First-principles data

[r2SCAN+rVV10] Pt2 Ta1 [Cmcm], +4.5% shear deformation between [001] and [100]: DOS near E_F (about ±0.2 eV) = 0.356 states/eV per atom
[PBEsol] C1 Ga1 O1 Sc1 [R3̄m]: elastic constant C13 = 99.69 GPa, elastic constant C33 = 293.2 GPa, elastic constant C44 = 88.38 GPa, Poisson's ratio ν_H in the Hill approximation = 0.242, longitudinal wave speed c_L in a polycrystal = 8.010 km/s, transverse acoustic velocity v_T in polycrystalline form = 4.671 km/s
[HSE06] Al1 Rb1 Si1 [P6̄m2]: atomic volume = 30 Å3/atom
[SCAN0] RbHS (rubidium hydrosulfide) [I4/m]: atomic volume = 23 Å3/atom
[r2SCAN-L] Mo2 Pd1 Ti3 [P4/mmm]: DOS near E_F (about ±0.2 eV) = 1.062 states/eV per atom
[LDA] Al2 I2 S1 Se1 [P1̄] (remark: doubtful: it relaxed to a cell whose proportions differ from the given one's by over 8%): atomic volume = 29 Å3/atom
[WC] Mg1 N1 Zr3 [Pm3̄m]: DOS near E_F (about ±0.2 eV) = 0.482 states/eV per atom
[LAK] Mg3ZnSe4 [R-3m], at 10 GPa: computed lowest direct band-gap energy E_dir = 2.251 eV
[PET-OMat-S (machine-learned potential)] Cu3WAs2 [P-4m2]: atomic volume = 15 Å3/atom
[PBEsol] Ga3AlAs2Sb2 [R3m] (remark: without LO-TO splitting): highest-frequency Γ mode without LO–TO splitting = 355 cm-1
[r2SCAN+rVV10] Ga1 Ni1 Sn1 [F4̄3m]: atomic volume = 17 Å3/atom
[HSE06] Ag2 Cd1 Ge1 S3 Se1 [Cm]: formation enthalpy = -0.4 eV/atom